At the r2SCAN+rVV10 level, a surface Zn atom (bonded to O and 2 F, and to O of the adsorbate; 0.3 Å below the adsorbate-free surface's top heavy atom) beside intact adsorbed acetylacetone (enol) on fluorinated wurtzite ZnO(10-10), with 11.9 F per nm² (coverage 0.75 per nm²) (remark: the surface is metastable, as it has a lower form; at best metastable, as a reacted form is lower; a bond of the surface opens) shows a r(Zn-O) of 1.88 Å, a minimum Zn–F bond length of 1.91 Å, a maximum bond distance r_max(Zn–F) of 1.98 Å and a bond length between surface Zn and adsorbate O of 2.00 Å.